1. La3Zn2Al7 (R-3m): r2SCAN meta-GGA σ_abs/V for a small spherical nanoparticle in water at λ = 400–700 nm 11 μm²/μm³, σ_abs/V for a small spherical nanoparticle in water at λ = 700–1350 nm 3.3 μm²/μm³
2. RbCuVCl6 (C2): r2SCAN+U+rVV10 electron density-of-states effective mass 5.9 m_0, effective DOS Nc (T = 300 K) 3.6e+20 per cm³, CB1–CB2 separation within the CBM spin channel 0.53 eV, energy of the opposite-spin conduction band minimum above the CBM 1.84 eV, effective mass of holes 14 m_0, m*_DOS,h 8.1 m_0
3. Y3ScC2 (C2/m): r2SCAN+rVV10 (remark: metallic, and in good metals electrons carry most of the heat) ratio of bulk modulus to shear modulus 1.99, vl 5.15 km s⁻¹, transverse elastic wave velocity vt 2.83 km s⁻¹, average elastic wave velocity vm 3.15 km s⁻¹, Debye temperature 336 K, κph,min 0.77 W/m·K
4. Y7Pt2S2 (Imm2): r2SCAN meta-GGA 4d-projected electron count per Y site in the occupied bands 2.0, centroid of the occupied Y 4d PDOS (EF = 0) -2.13 eV, 5d-projected electron count per Pt site in the occupied bands 8.9, centroid of the occupied Pt 5d PDOS (EF = 0) -3.78 eV, 3p-projected electron count per S site in the occupied bands 4.7, centroid of the occupied S 3p PDOS (EF = 0) -4.95 eV
5. LaScIr4 (F-43m): r2SCAN meta-GGA σ_abs/V for a small spherical nanoparticle in water at λ = 400–700 nm 11 μm²/μm³, σ_abs/V for a small spherical nanoparticle in water at λ = 700–1350 nm 2.7 μm²/μm³
6. Sc4AuZnC2 (P-6m2): r2SCAN meta-GGA centroid of the occupied C 2p PDOS (EF = 0) -2.21 eV
7. TlErMgBr6 (P-31c): r2SCAN+rVV10 6s-projected electron count per Tl site in the occupied bands 2.0, DOS-weighted average of E − E_VBM over occupied Tl 6s states -3.26 eV, 6p-projected electron count per Tl site in the occupied bands 0.8, 5d-projected electron count per Er site in the occupied bands 1.7, 4p-projected electron count per Br site in the occupied bands 5.5, DOS-weighted average of E − E_VBM over occupied Br 4p states -1.87 eV
8. FePd3Pt12 (P4/mmm): r2SCAN meta-GGA total DOS at the Fermi energy calculated with SOC 1.27 per eV per atom
9. BaNd2PdO5 (P4/mbm): r2SCAN meta-GGA elastic tensor component C11 205 GPa, elastic tensor component C12 106 GPa, elastic tensor component C13 83.6 GPa, elastic tensor component C33 255 GPa, elastic tensor component C44 51.3 GPa, elastic tensor component C66 76.1 GPa
10. CaC4O4 (I41/amd): HSE06 hybrid DFT theoretical direct band gap 5.50 eV, theoretical electronic band gap Eg with SOC included 5.43 eV
11. Ag6Au5Bi (Cmmm): r2SCAN meta-GGA R(450 nm) 66 %, R(550 nm) 80 %, R(633 nm) 81 %, R(650 nm) 81 %
12. Hf2RuPd (P4/mmm): r2SCAN meta-GGA shear elastic modulus 60.6 GPa, tensile modulus 164 GPa, Poisson coefficient 0.35, density 13.4 g/cc, bulk modulus of elasticity 182 GPa, AU 0.14